Calculated properties

monoclinic HfO2 [P21/c], In on Hf's site next to Lu on Hf's site, net spin 1 μB at charge -1 and 0 μB at charge -2, in a metastable form at charge -1
functional: HSE
remark: one charge is never the lowest (negative U); the pair isn't bound at some charges; such values missed their lab check
effective phonon energy ħΩ in charge state -1, along the -1/-2 configuration coordinate: 23 meV
relaxation energy in charge state -2, from the equilibrium geometry of charge state -1: 1.25 eV
mean number of phonons emitted (Huang–Rhys factor) on relaxing in charge state -2 from the charge -1 geometry: 38
effective phonon energy ħΩ in charge state -2, along the -1/-2 configuration coordinate: 28 meV
photoluminescence linewidth at 0 K for recombination of a conduction-band electron with the defect in charge state -1: 0.53 eV

elementary step H$_2$* → 2H* on Ru(0001) in the presence of 3.9 C$_2$H$_5$* per nm², A = 1.02 nm²
functional: r2SCAN+rVV10//rev-vdW-DF2
remark: the same calculation in rev-vdW-DF2 missed its lab check on clean surfaces' barriers; any barrier to entering the layer is left out
TS energy vs. gas-phase reactant: -0.41 eV

reaction Al(N(CH3)2)2(MeCp)* → Al(N(CH3)2)2* + (MeCp)* on Al-terminated D023-ZrAl3(110)
functional: r2SCAN+rVV10//rev-vdW-DF2
remark: the same calculation in rev-vdW-DF2 missed its lab check
activation barrier relative to the adsorbed reactant: 0.47 eV
TS energy vs. gas-phase reactant: -2.74 eV

TaN [P$\bar{6}$2m, No. 189], ε phase, (01$\bar{1}$0)[2$\bar{1}$$\bar{1}$0] shear, other stress components relaxed
functional: r²SCAN
d$_{min}$(Ta–N) at peak stress (neighbor pairs of the unstrained lattice): 2.01 Å
length of the longest original Ta–N bond at the stress maximum: 2.28 Å

O vacancy with added N near the interface of amorphous Al$_2$O$_3$ on ZnO(11$\bar{2}$0), depth in a-Al$_2$O$_3$ = 0.5 Å, relative to interface 1
functional: HSE
remark: one site in one model
total spin moment in charge state +3: 2 μB
d$_{min}$ of the N atom (bond to O, q = +3): 1.234 Å
Q(N) from IAO analysis, charge state +3: -0.21 e
max. Hirshfeld spin per atom (N, q = +3): 1.04 μB

monoclinic ZrO$_2$ [P2$_1$/c, No. 14], Ge substitutional on Zr complexed with a Ge substitutional on Zr (GeZr–GeZr), charge +1, spin 1/2, about Ci symmetry, nucleus: Zr with 7 O at 2.03 to 2.44 Å, 3.92 Å from the atom with the most spin, mean of 2 alike
functional: PBEsol on HSE06 geometries
quadrupolar coupling constant of ⁹¹Zr: -37.7 MHz
N↑ − N↓ in the atom's Voronoi cell: 0.000 electrons

amorphous 2:3:1 indium-gallium-zinc oxide, O atom (of a hydroxyl; neighbours Ga at 1.88 Å (which has 4 O), In at 2.22 Å (5 O); H at 0.978 Å; 0.98 Å from the defect) at interstitial H (charge +1; as a hydroxyl; nearest metals Ga at 2.3 Å, Zn at 2.5 Å, In at 2.6 Å, Ga at 3.0 Å and In at 3.2 Å), broadened by 1 eV, energy scale aligned to the experimental peak of ZnO
functional: r2SCAN with half a core hole
remark: not checked against measurements; a learned potential made the glass
oxygen K-edge photoabsorption cross section at peak 1 of 2: 1.40 Mb
σ$_{abs}$ at O K-edge peak 2 of 2: 0.44 Mb

clean Si(100) surface with the p(2×2) buckled-dimer reconstruction, one impact of a neutral 25 eV N atom, normal incidence, impact parameter 1.79 Å to a topmost Si and 0.84 Å to a second Si 1.4 Å below the top, T = 0 K
functional: r2SCAN molecular dynamics
remark: not checked against measurements; not converged with the k-mesh; one trajectory, not a mean
z$_{top}$ − z_N for the N that stays, relaxed, with z$_{top}$ the host's highest atom: 2.7 Å
number of original slab bonds still broken between the remaining atoms after relaxation: 14
number of bonds formed in the slab between the remaining atoms after relaxation: 15

gaseous WO, name: tungsten monoxide
functional: G0W0@ωB97X-D3(BJ)//ωB97X-D3(BJ)
remark: not checked against measurements; a ground state's spin is unsure
ionization energy of occupied level 1, counted from the highest, degenerate levels grouped: 7.6 eV
ionization energy of occupied level 2, counted from the highest, degenerate levels grouped: 8.9 eV
ionization energy of occupied level 3, counted from the highest, degenerate levels grouped: 9.1 eV
ionization energy of occupied level 4, counted from the highest, degenerate levels grouped: 13.8 eV
ionization energy of occupied level 5, counted from the highest, degenerate levels grouped: 14.1 eV
ionization energy of occupied level 6, counted from the highest, degenerate levels grouped: 28.8 eV

ordered In$_{0.5}$Al$_{0.5}$P [P$\bar{4}$m2, No. 115], Be substitutional on Al (BeAl), under the most favourable growth conditions for the dopant, Δμ_Be = -0.23 eV and Δμ_Al = -1.01 eV relative to the elemental phases
functional: r2SCAN with HSE06 band edges
remark: not checked against measurements
formation energy at the VBM for charge state +1: 1.75 eV
formation energy at the VBM for charge state 0: 1.25 eV
formation energy at the VBM for charge state -1: 1.34 eV
defect formation energy with E$_F$ halfway between the VBM and CBM: 0.21 eV

β-Ga2O3 [C2/m], Pd on Ga's site, charge -1, spin 1, on the Ga site with 6 O at a mean 2.00 Å, about Cs symmetry, nucleus: Ga with 4 O at 1.79 to 1.87 Å, 3.4 Å from the atom with the most spin, mean of 2 alike
functional: r2SCAN on HSE06 geometries
remark: the isotropic part lacks core polarization; in a test radical the isotropic part was over 25% off the all-electron value
isotropic hyperfine parameter a(⁶⁹Ga): 13.0 MHz
Ga-69 dipolar hyperfine constant A$_{dip}$ (A∥ = A$_{iso}$ + 2A_dip): 1.15 MHz

diamond (C), substitutional S dopant complexed with a substitutional B dopant (SC–BC), charge 0, spin 1/2, about Cs symmetry, nucleus: S with 3 C at 1.70 to 1.76 Å and 1 B at 1.72 Å, part of the defect and with the most spin
functional: PBEsol on HSE06 geometries
remark: the isotropic part lacks core polarization
isotropic ³³S hyperfine constant: 68.6 MHz
³³S anisotropic hf interaction constant b (A$_{parallel}$ = a$_{iso}$ + 2b): 23.6 MHz

interstitial oxygen near the interface between amorphous HfO$_2$ and monolayer WSe$_2$, 0.1 Å into the monolayer WSe2 from interface 1, bonded to 1 Hf + 1 Se at charge 0, bonded to 3 Hf at charge -2, Fermi level at the VBM of monolayer WSe2, against O2 molecules
functional: HISS
remark: one site in one model; includes a wider rearrangement of the stack; not converged with the cell's size; not checked against measurements
defect formation energy in charge state 0: -0.27 eV
defect formation energy in charge state -1: 0.57 eV

amorphous 1:4:1 indium-gallium-zinc oxide, O atom (bonded to 1 In and 2 Ga; 3.88 Å from the defect) at interstitial H (charge -1; as a hydroxyl; nearest metals Ga at 2.3 Å, Ga at 2.4 Å, Ga at 2.6 Å, Ga at 2.7 Å and Ga at 2.8 Å)
functional: LAK on r2SCAN geometries
remark: such values missed their lab check; a learned potential made the glass; metals trap two of the electrons, and in HSE06 such forms are almost never as stable as charge +1; includes a lasting rearrangement of the glass
¹⁷O C_Q: 4.62 MHz

wurtzite AlN [P63mc], Li on Al's site, charge 0, spin 1, about Cs symmetry, nucleus: Al with 4 N at 1.87 to 1.91 Å, 1.89 Å from the atom with the most spin, mean of 2 alike
functional: PBEsol on HSE06 geometries
quadrupole coupling constant C$_Q$(²⁷Al): 4.84 MHz
N↑ − N↓ in the atom's Voronoi cell: 0.000 electrons

gas-phase dissociative electron attachment e⁻ + Te(tBu)Cl → TeCl + tBu⁻
functional: r2SCAN-D4//ωB97X-D3(BJ)
remark: not checked against measurements
thermochemical onset at 0 K: 2.05 eV